We ran r2SCAN-D4/SMD//B3LYP-D4 with 12 explicit outer waters on the aqueous half-reaction [Co(NH3)5(H2O)]³⁺ + e⁻ ⇌ [Co(NH3)5(H2O)]²⁺ (remark: the method's mean absolute error on like measurements is 0.30 V) and found that its standard reduction potential vs. SHE is -0.13 V.
When the aqueous half-reaction [CeF5(H2O)2]⁻ + e⁻ ⇌ [CeF5(H2O)]²⁻ + H2O is calculated with ωB97M-V/SMD//B3LYP-D4 with 12 explicit outer waters (remark: the method's mean absolute error on like measurements is 0.19 V), the standard reduction potential vs. SHE is 0.67 V.
We ran LC-ωPBE-D3(BJ)/SMD//B3LYP-D4 with no outer waters and a literature proton hydration energy on the aqueous half-reaction [RuF3(OH)(H2O)2] + e⁻ ⇌ [RuF3(OH)(H2O)2]⁻ (remark: the same calculation in ωB97M-V/SMD missed its lab check; the method's mean absolute error on like measurements is 0.44 V) and found that its standard reduction potential vs. SHE is 0.36 V.
We ran PBE0-D3(BJ)/SMD//B3LYP-D4 with 12 explicit outer waters on the aqueous half-reaction [WO(OH)2(H2O)3]⁺ + H⁺ + e⁻ ⇌ [W(OH)3(H2O)3]⁺ (remark: the method's mean absolute error on like measurements is 0.19 V) and found that its standard reduction potential vs. SHE is -0.77 V.
When the aqueous half-reaction [Fe(NH3)3(H2O)3]³⁺ + e⁻ ⇌ [Fe(NH3)3(H2O)3]²⁺ is calculated with PBE0-D3(BJ)/SMD//B3LYP-D4 with 12 explicit outer waters (remark: the method's mean absolute error on like measurements is 0.19 V), the standard reduction potential vs. SHE is 0.89 V.
When the aqueous half-reaction [VO2Cl(H2O)3] + e⁻ ⇌ [VOCl(OH)2(H2O)]⁻ + H2O is calculated with r2SCAN-D4/SMD//B3LYP-D4 with no outer waters and a literature proton hydration energy (remark: the same calculation in ωB97M-V/SMD missed its lab check; the method's mean absolute error on like measurements is 0.26 V), the standard reduction potential vs. SHE is 0.27 V.
We ran PBE0-D3(BJ)/SMD//B3LYP-D4 with no outer waters and a literature proton hydration energy on the aqueous half-reaction [Fe(C5H7O2)(H2O)4]²⁺ + e⁻ ⇌ [Fe(C5H7O2)(H2O)4]⁺ (ligand, in any protonation state: acetylacetonate) (remark: the same calculation in ωB97M-V/SMD missed its lab check; the method's mean absolute error on like measurements is 0.38 V) and found that its standard reduction potential vs. SHE is 0.94 V.
When the aqueous half-reaction [Fe(NH3)5(H2O)]³⁺ + e⁻ ⇌ [Fe(NH3)5(H2O)]²⁺ is calculated with r2SCAN-D4/SMD//B3LYP-D4 with 12 explicit outer waters (remark: the method's mean absolute error on like measurements is 0.30 V), the standard reduction potential vs. SHE is 0.20 V.
We ran PBE0-D3(BJ)/SMD//B3LYP-D4 with 12 explicit outer waters on the aqueous half-reaction [Cu(CN)(H2O)4]⁺ + e⁻ ⇌ [Cu(CN)(H2O)3] + H2O (ligand, in any protonation state: cyanide) (remark: the method's mean absolute error on like measurements is 0.19 V) and found that its standard reduction potential vs. SHE is 0.44 V.
When the aqueous half-reaction [MnCl4(H2O)2]⁻ + e⁻ ⇌ [MnCl4]²⁻ + 2 H2O is calculated with PBE0-D3(BJ)/SMD//B3LYP-D4 with 12 explicit outer waters (remark: the method's mean absolute error on like measurements is 0.19 V), the standard reduction potential vs. SHE is 1.44 V.
We ran r2SCAN-D4/SMD//B3LYP-D4 with no outer waters on the aqueous half-reaction [Cr(OH)3(H2O)3] + H⁺ + e⁻ ⇌ [Cr(OH)2(H2O)3] + H2O (remark: the same calculation in ωB97M-V/SMD missed its lab check; the method's mean absolute error on like measurements is 0.26 V) and found that its standard reduction potential vs. SHE is -0.86 V.
We ran ωB97M-V/SMD//B3LYP-D4 with 12 explicit outer waters on the aqueous half-reaction [Pt(OH)2(H2O)4]²⁺ + 2 e⁻ ⇌ [Pt(OH)2(H2O)2] + 2 H2O (remark: the method's mean absolute error on like measurements is 0.19 V) and found that its standard reduction potential vs. SHE is 0.83 V.
We ran r2SCAN-D4/SMD//B3LYP-D4 with 12 explicit outer waters on the aqueous half-reaction [CrO2Cl2(H2O)2] + 3 H⁺ + 3 e⁻ ⇌ [CrCl2(OH)(H2O)3] (remark: the method's mean absolute error on like measurements is 0.30 V) and found that its standard reduction potential vs. SHE is 1.26 V.
When the aqueous half-reaction [MnF4(H2O)2]⁻ + e⁻ ⇌ [MnF4(H2O)2]²⁻ is calculated with ωB97M-V/SMD//B3LYP-D4 with 12 explicit outer waters (remark: the method's mean absolute error on like measurements is 0.19 V), the standard reduction potential vs. SHE is 0.52 V.
When the aqueous half-reaction [Cu(NH2OH)2(H2O)4]²⁺ + e⁻ ⇌ [Cu(NH2OH)2(H2O)]⁺ + 3 H2O (ligand, in any protonation state: hydroxylamine) is calculated with PBE0-D3(BJ)/SMD//B3LYP-D4 with no outer waters and a literature proton hydration energy (remark: the same calculation in ωB97M-V/SMD missed its lab check; the method's mean absolute error on like measurements is 0.38 V), the standard reduction potential vs. SHE is 0.57 V.
We ran r2SCAN-D4/SMD//B3LYP-D4 with no outer waters on the aqueous half-reaction [Ni(OH)2(H2O)4]⁺ + H⁺ + e⁻ ⇌ [Ni(OH)(H2O)5]⁺ (remark: the same calculation in ωB97M-V/SMD missed its lab check; the method's mean absolute error on like measurements is 0.26 V) and found that its standard reduction potential vs. SHE is 1.60 V.
We ran r2SCAN-D4/SMD//B3LYP-D4 with no outer waters and a literature proton hydration energy on the aqueous half-reaction [CeF(H2O)7]³⁺ + e⁻ ⇌ [CeF(H2O)7]²⁺ (remark: the same calculation in ωB97M-V/SMD missed its lab check; the method's mean absolute error on like measurements is 0.26 V; Ce's f orbital was held fixed, which can move it by several kJ/mol) and found that its standard reduction potential vs. SHE is 1.29 V.
When the aqueous half-reaction [Co(C6H5N3)(H2O)5]³⁺ + e⁻ ⇌ [Co(C6H5N3)(H2O)5]²⁺ (ligand, in any protonation state: benzotriazole) is calculated with ωB97M-V/SMD//B3LYP-D4 with no outer waters and a literature proton hydration energy (remark: this method missed its lab check; the method's mean absolute error on like measurements is 0.49 V), the standard reduction potential vs. SHE is 2.61 V.
When the aqueous half-reaction [Fe(CH3N5)(OH)(H2O)4]²⁺ + e⁻ ⇌ [Fe(CH2N5)(H2O)5]⁺ (ligand, in any protonation state: 5-aminotetrazolate) is calculated with LC-ωPBE-D3(BJ)/SMD//B3LYP-D4 with no outer waters and a literature proton hydration energy (remark: the same calculation in ωB97M-V/SMD missed its lab check; the method's mean absolute error on like measurements is 0.44 V), the standard reduction potential vs. SHE is 1.06 V.
When the aqueous half-reaction [Ir(NH3)2(H2O)4]⁴⁺ + e⁻ ⇌ [Ir(NH3)2(H2O)4]³⁺ is calculated with PBE0-D3(BJ)/SMD//B3LYP-D4 with no outer waters and a literature proton hydration energy (remark: the same calculation in ωB97M-V/SMD missed its lab check; the method's mean absolute error on like measurements is 0.38 V), the standard reduction potential vs. SHE is 2.93 V.
When the aqueous half-reaction [Cu(NH3)(H2O)4]²⁺ + e⁻ ⇌ [Cu(NH3)(H2O)2]⁺ + 2 H2O is calculated with ωB97M-V/C-PCM//B3LYP-D4 with no outer waters and a literature proton hydration energy (remark: the same calculation in ωB97M-V/SMD missed its lab check), the standard reduction potential vs. SHE is 1.06 V.
We ran PBE0-D3(BJ)/SMD//B3LYP-D4 with no outer waters and a literature proton hydration energy on the aqueous [AuCl2(H2O)2]⁺/[AuCl2]⁻ redox couple (2 e⁻, 2 H2O released on reduction) (remark: the same calculation in ωB97M-V/SMD missed its lab check; the method's mean absolute error on like measurements is 0.38 V) and found that its standard reduction potential vs. SHE is 1.65 V.
When the aqueous half-reaction [Co(H2PO4)(H2O)5]²⁺ + e⁻ ⇌ [Co(H2PO4)(H2O)5]⁺ (ligand, in any protonation state: phosphate) is calculated with ωB97M-V/SMD//B3LYP-D4 with no outer waters and a literature proton hydration energy (remark: this method missed its lab check; the method's mean absolute error on like measurements is 0.49 V), the standard reduction potential vs. SHE is 2.47 V.
When the aqueous half-reaction [Ti(OH)(H2O)5]³⁺ + H⁺ + e⁻ ⇌ [Ti(H2O)6]³⁺ is calculated with PBE0-D3(BJ)/SMD//B3LYP-D4 with no outer waters (remark: the same calculation in ωB97M-V/SMD missed its lab check; the method's mean absolute error on like measurements is 0.38 V), the standard reduction potential vs. SHE is 0.88 V.
When the aqueous half-reaction [Fe(CN)4(H2O)2]⁻ + e⁻ ⇌ [Fe(CN)4(H2O)2]²⁻ (ligand, in any protonation state: cyanide) is calculated with PBE0-D3(BJ)/SMD//B3LYP-D4 with no outer waters and a literature proton hydration energy (remark: the same calculation in ωB97M-V/SMD missed its lab check; the method's mean absolute error on like measurements is 0.38 V; a species may have a lower form), the standard reduction potential vs. SHE is 0.17 V.
When the aqueous half-reaction [Cu(OH)4]⁻ + e⁻ ⇌ [Cu(OH)4]²⁻ is calculated with r2SCAN-D4/SMD//B3LYP-D4 with 12 explicit outer waters (remark: the method's mean absolute error on like measurements is 0.30 V), the standard reduction potential vs. SHE is 0.67 V.
When the aqueous half-reaction [Cu(C2H3O2)2(H2O)3] + e⁻ ⇌ [Cu(C2H3O2)2]⁻ + 3 H2O (ligand, in any protonation state: acetate) is calculated with PBE0-D3(BJ)/SMD//B3LYP-D4 with 12 explicit outer waters (remark: the method's mean absolute error on like measurements is 0.19 V), the standard reduction potential vs. SHE is 0.20 V.
We ran LC-ωPBE-D3(BJ)/SMD//B3LYP-D4 with no outer waters on the half-cell reaction [Ge(OH)5]⁻ + 2 H⁺ + 2 e⁻ ⇌ [Ge(OH)3]⁻ + 2 H2O (aqueous) (remark: the same calculation in ωB97M-V/SMD missed its lab check; the method's mean absolute error on like measurements is 0.44 V) and found that its standard reduction potential vs. SHE is -0.21 V.
We ran ωB97M-V/C-PCM//B3LYP-D4 with no outer waters and a literature proton hydration energy on the aqueous half-reaction [MnF3(H2O)3] + e⁻ ⇌ [MnF3(H2O)3]⁻ (remark: the same calculation in ωB97M-V/SMD missed its lab check) and found that its standard reduction potential vs. SHE is 0.36 V.
When the aqueous half-reaction [Au(OH)3(H2O)] + 2 H⁺ + 2 e⁻ ⇌ [Au(OH)(H2O)] + 2 H2O is calculated with DLPNO-CCSD(T)/CBS//B3LYP-D4 plus ωB97M-V/SMD solvation with no outer waters (remark: the same calculation in ωB97M-V/SMD missed its lab check; the method's mean absolute error on like measurements is 0.29 V), the standard reduction potential vs. SHE is 1.35 V.
We ran r2SCAN-D4/SMD//B3LYP-D4 with no outer waters and a literature proton hydration energy on the aqueous half-reaction [Ir(OH)5(H2O)]⁻ + e⁻ ⇌ [Ir(OH)5(H2O)]²⁻ (remark: the same calculation in ωB97M-V/SMD missed its lab check; the method's mean absolute error on like measurements is 0.26 V) and found that its standard reduction potential vs. SHE is -1.06 V.
We ran r2SCAN-D4/SMD//B3LYP-D4 with no outer waters on the aqueous half-reaction [SbOF(OH)4]²⁻ + 2 H⁺ + 2 e⁻ ⇌ [SbF(OH)4]²⁻ + H2O (remark: the same calculation in ωB97M-V/SMD missed its lab check; the method's mean absolute error on like measurements is 0.26 V) and found that its standard reduction potential vs. SHE is 0.24 V.